{"compound": "BeCu2SiSe4", "space_group": "I-4", "method": "PBEsol", "rise of the highest Raman-active line for 1% of linear compression [cm⁻¹]": 24.9}
{"compound": "Hf2O", "space_group": "P-31m", "method": "r²SCAN", "formation energy [eV/atom]": -1.90}
{"compound": "ilmenite-type zinc metastannate", "space_group": "R-3", "method": "r²SCAN", "bulk modulus [GPa]": 170}
{"compound": "SnCdAgLiSe4", "space_group": "I-4", "system": "temperature: 300, mass of: Li, mass: 8.0", "method": "Boltzmann equation in PET-MAD, on a structure that the potential relaxed and DFT didn't, with Li's mass set to 8", "mean lattice thermal conductivity at 300 K by the Boltzmann equation in a learned potential, with one element's mass changed [W/(m K)]": 1.42, "lattice thermal conductivity in its best direction at 300 K by the Boltzmann equation in a learned potential, with one element's mass changed [W/(m K)]": 1.49, "lattice thermal conductivity in its worst direction at 300 K by the Boltzmann equation in a learned potential, with one element's mass changed [W/(m K)]": 1.28, "ratio of the best direction's lattice thermal conductivity to the worst's at 300 K by the Boltzmann equation in a learned potential, with one element's mass changed": 1.16, "mean lattice thermal conductivity with one isotope of each element at 300 K by the Boltzmann equation in a learned potential, with one element's mass changed [W/(m K)]": 1.43, "mean width of the phonons, as a share of their frequency, at 300 K by the Boltzmann equation in a learned potential, with one element's mass changed [%]": 2.92}
{"compound": "Mg2SnSe4", "space_group": "Cmmm", "method": "r2SCAN+rVV10", "volume [Å³/atom]": 23.3}
{"compound": "Ni5O4(O2)", "space_group": "R-3m", "method": "r²SCAN", "density [g/cm³]": 6.47, "energy above competing phases [meV/atom]": 123, "cohesive energy [eV/atom]": 4.69}
{"compound": "tetragonal zircon BiVO4", "space_group": "I41/amd", "method": "r2SCAN+D4", "theoretical band gap [eV]": 2.83}
{"compound": "Zn4K10Ge4Se3S14", "space_group": "I-4m2", "method": "HSE06", "theoretical band gap [eV]": 2.89}
{"compound": "In4CdAg3", "space_group": "R-3m", "method": "r2SCAN+rVV10", "volume [Å³/atom]": 21.0}
{"compound": "Al2Si2O7", "space_group": "C2/m", "method": "HSE06", "net magnetic moment [μB/atom]": 0.00}
{"compound": "Au3Ag3Ge10P12", "space_group": "R3m", "system": "(11-20) facet", "method": "r²SCAN", "ionization energy [eV]": 4.80}
{"compound": "BiAl2Sb2", "space_group": "P3m1", "system": "gap: HSE06, wavelength: 405, period: 100, width: 30, height: 150", "method": "r2SCAN, with independent particles", "film's refractive index n at 405 nm": 3.93, "film's extinction coefficient k at 405 nm": 1.69}
{"compound": "NiCs6As2", "space_group": "Cmcm", "method": "r²SCAN", "density [g/cm³]": 2.57, "energy above competing phases [meV/atom]": 78, "cohesive energy [eV/atom]": 1.90, "states at Fermi level [per eV per atom]": 0.61}
{"compound": "PtZrGe", "space_group": "F-43m", "method": "r²SCAN", "net magnetic moment [μB/atom]": 0.00}
{"compound": "Tc2Ti2C3", "space_group": "C2/m", "system": "(31-1) facet", "method": "r²SCAN", "work function [eV]": 4.05}
{"compound": "WNa4O5", "space_group": "P-1", "method": "r²SCAN", "shear modulus [GPa]": 39, "Young's modulus [GPa]": 95}
{"compound": "CsBaSb", "space_group": "Pnma", "method": "the Bethe-Salpeter equation (on r2SCAN's bands)", "binding energy of the lowest singlet exciton by the Bethe-Salpeter equation [eV]": 0.150, "separation of the lowest singlet from the first that isn't dark [meV]": 0.000}
{"compound": "GdFeNi4", "space_group": "Pmma", "system": "(111) surface", "method": "r²SCAN", "surface energy [J/m2]": 2.08}
{"compound": "Be4SeO7", "space_group": "P6_3mc", "system": "temperature: 300", "method": "HSE06", "lattice thermal conductivity in its best direction at 300 K by the Boltzmann equation in HSE06 [W/(m K)]": 59.45, "mean lattice thermal conductivity with one isotope of each element at 300 K by the Boltzmann equation in HSE06 [W/(m K)]": 58.82, "share of the heat-carrying phonons' scattering that is by four-phonon collisions at 300 K by the Boltzmann equation in HSE06 [%]": 2.2, "free path beyond which half of the heat is carried at 300 K by the Boltzmann equation in HSE06 [nm]": 189.5, "lattice thermal conductivity along a at 300 K by the Boltzmann equation in HSE06 [W/(m K)]": 59.45, "lattice thermal conductivity along b at 300 K by the Boltzmann equation in HSE06 [W/(m K)]": 59.45}
{"compound": "SnGa2Se3", "space_group": "P3m1", "method": "r²SCAN", "formation energy [eV/atom]": -0.58}
{"compound": "K5Na2LiSi8", "space_group": "P21", "method": "HSE06", "theoretical least direct gap [eV]": 2.03}
{"compound": "BiAsTe2S", "space_group": "R3m", "system": "(0001) surface", "method": "r2SCAN+rVV10", "surface energy [J/m2]": 0.20}
{"compound": "Sn6Tl6ZnCs6", "space_group": "R-3", "system": "(10-11) facet", "method": "PBEsol", "surface energy [J/m2]": 0.05}
{"compound": "realgar (As4S4)", "space_group": "P21/c", "method": "r2SCAN+rVV10", "net magnetic moment [μB/atom]": 0.00}